Calculated properties

Ca2RhIr3Ga4 (P-4m2, no. 115) by r²SCAN -> field gradient Vzz (Ca) -0.32 ×10²¹ V/m², field gradient's asymmetry (Ca) 0.49, quadrupole coupling size (Ca) 0.319 MHz, highest NQR line (Ca) 0.067 MHz, field gradient Vzz (Rh) 8.84 ×10²¹ V/m², field gradient's asymmetry (Rh) 0.00
Sr2NiPt3Sn4 (P-4m2, no. 115) by r²SCAN -> field gradient Vzz (Sr) 1.67 ×10²¹ V/m², field gradient's asymmetry (Sr) 0.33, quadrupole coupling size (Sr) 12.3 MHz, highest NQR line (Sr) 2.03 MHz
Ti2O3F (Pnnm, no. 58) by r2SCAN+U -> field gradient Vzz (Ti) 1.42 ×10²¹ V/m², field gradient's asymmetry (Ti) 0.54, quadrupole coupling size (Ti) 8.48 MHz, highest NQR line (Ti) 1.76 MHz, field gradient Vzz (F) 9.03 ×10²¹ V/m², field gradient's asymmetry (F) 0.04
Ti3Mn2Al (P4/mmm, no. 123) by r²SCAN -> field gradient Vzz (Mn) 2.01 ×10²¹ V/m², field gradient's asymmetry (Mn) 0.00, quadrupole coupling size (Mn) 16.0 MHz, highest NQR line (Mn) 4.80 MHz, field gradient Vzz (Al) -0.81 ×10²¹ V/m², field gradient's asymmetry (Al) 0.00
SrTiGeO5 (P21/c, no. 14) by r²SCAN -> field gradient Vzz (Sr) 10.2 ×10²¹ V/m², field gradient's asymmetry (Sr) 0.09, quadrupole coupling size (Sr) 75.2 MHz, highest NQR line (Sr) 12.5 MHz, field gradient Vzz (Ti) -8.44 ×10²¹ V/m², field gradient's asymmetry (Ti) 0.21
SnBi (Imm2, no. 44) by r2SCAN+rVV10 -> field gradient Vzz (Sn) 0.52 ×10²¹ V/m², field gradient's asymmetry (Sn) 0.56, field gradient Vzz (Bi) 15.4 ×10²¹ V/m², field gradient's asymmetry (Bi) 0.62, quadrupole coupling size (Bi) 157 MHz, highest NQR line (Bi) 25.3 MHz
ZrTi2Ni3PdAs4 (Pm) by r²SCAN -> field gradient Vzz (Zr) -2.75 ×10²¹ V/m², field gradient's asymmetry (Zr) 0.34, quadrupole coupling size (Zr) 11.7 MHz, highest NQR line (Zr) 3.43 MHz
FeScTeO6 (P42nm, no. 102) by r2SCAN+U -> field gradient Vzz (Fe) 1.93 ×10²¹ V/m², field gradient's asymmetry (Fe) 0.33, field gradient Vzz (Sc) 2.38 ×10²¹ V/m², field gradient's asymmetry (Sc) 0.03, quadrupole coupling size (Sc) 12.7 MHz, highest NQR line (Sc) 2.71 MHz
ZrNbAl2 (Pnma, no. 62) by r²SCAN -> field gradient Vzz (Zr) 6.98 ×10²¹ V/m², field gradient's asymmetry (Zr) 0.32, quadrupole coupling size (Zr) 29.7 MHz, highest NQR line (Zr) 8.74 MHz, field gradient Vzz (Nb) -2.26 ×10²¹ V/m², field gradient's asymmetry (Nb) 0.28
Th2H2TeS2 (R-3m) by r2SCAN+rVV10 -> field gradient Vzz (Th) 30.2 ×10²¹ V/m², field gradient's asymmetry (Th) 0.00, quadrupole coupling size (Th) 2271 MHz, highest NQR line (Th) 681 MHz, field gradient Vzz (H) -0.44 ×10²¹ V/m², field gradient's asymmetry (H) 0.00
Eu4Mg3H14 (P-62m, no. 189) by r²SCAN -> field gradient Vzz (Mg) 1.49 ×10²¹ V/m², field gradient's asymmetry (Mg) 0.14, quadrupole coupling size (Mg) 7.19 MHz, highest NQR line (Mg) 2.15 MHz
Y8C3OS3 (R-3m, no. 166) by r²SCAN -> field gradient Vzz (S) -1.74 ×10²¹ V/m², field gradient's asymmetry (S) 0.55, quadrupole coupling size (S) 2.91 MHz, highest NQR line (S) 1.53 MHz
Y4GeSe2 (Cmcm, no. 63) by r2SCAN+rVV10 -> field gradient Vzz (Ge) 9.61 ×10²¹ V/m², field gradient's asymmetry (Ge) 0.86, quadrupole coupling size (Ge) 45.5 MHz, highest NQR line (Ge) 7.11 MHz, field gradient Vzz (Se) -2.43 ×10²¹ V/m², field gradient's asymmetry (Se) 0.21
Hf4CoC2 (Cmcm) by r²SCAN -> field gradient Vzz (Co) -8.75 ×10²¹ V/m², field gradient's asymmetry (Co) 0.66, quadrupole coupling size (Co) 88.9 MHz, highest NQR line (Co) 18.2 MHz, field gradient Vzz (C) 0.31 ×10²¹ V/m², field gradient's asymmetry (C) 0.71
Cu3AuSn (P213, no. 198) by r²SCAN -> field gradient Vzz (Cu) -1.30 ×10²¹ V/m², field gradient's asymmetry (Cu) 0.64, quadrupole coupling size (Cu) 6.89 MHz, highest NQR line (Cu) 3.67 MHz, field gradient Vzz (Sn) 8.04 ×10²¹ V/m², field gradient's asymmetry (Sn) 0.00
K2Li2CeSe4 (C2/m, no. 12) by r2SCAN+rVV10 -> field gradient Vzz (K) -0.48 ×10²¹ V/m², field gradient's asymmetry (K) 0.23, quadrupole coupling size (K) 0.700 MHz, highest NQR line (K) 0.353 MHz, field gradient Vzz (Li) -0.034 ×10²¹ V/m², field gradient's asymmetry (Li) 0.53